| crystal | case | method | remark | result |
|---|---|---|---|---|
| amorphous HfO2 film with TaN(001) top and bottom electrodes and 4.8 × 10¹⁴ cm⁻² of extra oxygen | Ta atom (bonded to 3 O at 2.04 to 2.09 Å and 5 N at 2.09 to 2.52 Å; 0.5 Å outside the electrode's outer plane) in a stack | PBEsol ΔSCF on r2SCAN geometries | atoms' shifts narrowly missed their lab check; one small model of the interface; the stack has a lower, rebuilt form | EB^F(Ta 4f, solid) − EB^V(Ta 4f, TaF5 gas) -10.39 eV; Ta 4f core-level shift relative to the mean binding energy inside the electrode 1.00 eV; initial-state component of the tantalum 4f chemical shift from the mean peak position inside the electrode 0.81 eV; final-state effect on the tantalum 4f binding energy relative to the average inside the electrode 0.19 eV |
| m-HfO2(001) between two TaC(001) contacts | Ta atom (bonded to 6 C at 2.20 to 2.27 Å; 4.4 Å into the electrode from the electrode's outer plane) in a stack | PBEsol ΔSCF on r2SCAN geometries | atoms' shifts narrowly missed their lab check; one small model of the interface | EB^F(Ta 4f, solid) − EB^V(Ta 4f, TaF5 gas) -11.61 eV; Ta 4f core-level shift relative to the mean binding energy inside the electrode -0.01 eV; initial-state component of the tantalum 4f chemical shift from the mean peak position inside the electrode -0.01 eV; final-state effect on the tantalum 4f binding energy relative to the average inside the electrode 0.00 eV |
| amorphous SiO2 film with TaN(001) top and bottom electrodes and 4.0 × 10¹⁴ cm⁻² of extra oxygen | Ta atom (bonded to 6 N at 2.14 to 2.26 Å; 4.4 Å into the electrode from the electrode's outer plane) in a stack | r2SCAN ΔSCF | atoms' shifts narrowly missed their lab check; one small model of the interface | EB^F(Ta 4f, solid) − EB^V(Ta 4f, TaF5 gas) -11.81 eV; Ta 4f core-level shift relative to the mean binding energy inside the electrode 0.01 eV |
| amorphous Ta2O5 film with TiN(001) top and bottom electrodes and 5.2 × 10¹⁴ cm⁻² of extra oxygen | mean line of the regular Ta atoms 3 to 5.5 Å from the metal in the amorphous Ta2O5 in a stack | LAK ΔSCF on r2SCAN geometries | one small model of the interface; the oxide's binding energies are probably too high | EB^F(Ta 4f, solid) − EB^V(Ta 4f, TaF5 gas) -9.83 eV |
| amorphous Al2O3 film with TaN(001) top and bottom electrodes and 4.8 × 10¹⁴ cm⁻² of extra oxygen | Ta atom (bonded to 1 O at 1.81 Å and 4 N at 2.10 to 2.25 Å; 0.5 Å outside the electrode's outer plane) in a stack | r2SCAN ΔSCF | atoms' shifts narrowly missed their lab check; one small model of the interface; the stack has a lower, rebuilt form | EB^F(Ta 4f, solid) − EB^V(Ta 4f, TaF5 gas) -10.59 eV; Ta 4f core-level shift relative to the mean binding energy inside the electrode 1.15 eV |